Computed values

ZnN2F2 (space group C2/m), at 2 GPa by rVV10 → relative volume change -7.189 %
RbK3Zn2As2H2 (space group Pm), -3.6% uniaxial strain along [001] by PBEsol+D3(BJ) → calculated smallest valence-to-conduction band gap at the same k-point 1.756 eV
K6Zn3O (space group C2/m) by PBEsol → frequency of the lowest Γ-point optical mode (negative values denote imaginary frequencies) 18.67 cm^-1
CrB-type nickel monoboride, uniaxial [010] strain of -4.5%, laterally clamped by HSE06 → electronic DOS in a window of about ±0.2 eV centered on the Fermi energy 0.179 states/eV per atom, average electron speed at the Fermi level 6.690 10⁵ m/s, energy difference ΔE with respect to the unstrained lattice 28.30 meV atom⁻¹, σ (uniaxial, tension positive) -27.64 GPa